Calculated properties

At the ωB97M-V/SMD//B3LYP-D4 level, the fourth intermediate in the aqueous oxidation of the Cd-Se bond of Cd(OH)(H2O)2-SeH (a cluster model of CdSe) by Br2 (3 further explicit waters, etchant at 1 mol/L, multistep oxidation; at this point: with the bond whole and a new group other than water on the metal after the oxidant has split) shows a Wiberg bond order between the central Cd and the leaving Se of 0.09, an IAO net charge q(Cd) of the central atom of 1.50 e, an IAO charge on the leaving Se of 0.10 e and a WBI of the newly formed Cd–Br bond of 0.25.